At the DFT (PBE) level, In_As⁰ in Pt5InAs (P4/mmm) (pure-element reservoirs, 28-atom supercell) shows a formation enthalpy of 0.8 eV.
At the DFT (PBE) level, a neutral Ga-on-Al antisite (4-fold site) in InGaAl2O6 (Cm) (30-atom cell, from the pure elements) shows a formation enthalpy of 2.7 eV.